WO$_2$F$_2$ in Cmcm, p-type carriers
functional: r2SCAN with spin–orbit coupling
Seebeck coefficient at 300 K and a carrier concentration of 1e+18 cm⁻³: 661 μV/K
Seebeck coefficient at 300 K and a carrier concentration of 1e+19 cm⁻³: 463 μV/K
Seebeck coefficient at 300 K and a carrier concentration of 1e+20 cm⁻³: 265 μV/K
Seebeck coefficient at 300 K and a carrier concentration of 1e+21 cm⁻³: 78 μV/K

P$_2$Te$_2$O$_9$ in Cc, free carriers (electrons)
functional: r2SCAN with spin–orbit coupling
remark: The electrons are so heavy that they may hop rather than move in bands, which the calculation assumes
Seebeck coefficient at 300 K and a carrier concentration of 1e+18 cm⁻³: -699 μV/K
Seebeck coefficient at 300 K and a carrier concentration of 1e+19 cm⁻³: -501 μV/K
Seebeck coefficient at 300 K and a carrier concentration of 1e+20 cm⁻³: -304 μV/K
Seebeck coefficient at 300 K and a carrier concentration of 1e+21 cm⁻³: -121 μV/K